formula & symmetry & case & theory & remark & result \\
\hline
tetragonal Pt$_{2}$Ta$_{5}$W & P$\bar{4}$m2, #115 & - & DFT (PBEsol) & - & E$_{form}$ -0.35 eV atom⁻¹ \\
rhombohedral Cd$_{7}$STe$_{6}$ & R3m, #160 & neutral Te-on-Cd antisite (site 5 of 7), 42-site supercell, all Δμ = 0 relative to the elemental phases & SevenNet-l3i5+D3(BJ) (machine-learned potential) & - & formation energy 1.44 eV \\
rutile SnO2 & P42/mnm & Ag substituting for Sn, 1 in 8 & hybrid DFT (HSE06) & - & computed HOMO-LUMO energy gap ΔE$_{HL}$ 0.000 eV \\
tetragonal CoMoNi$_{2}$Si$_{5}$ & I$\bar{4}$m2, #119 & Mo-site Re, site fraction 1/5 & MS-B86bl & doubtful: it includes the strain energy of another functional's geometry & substitution energy 0.68 eV \\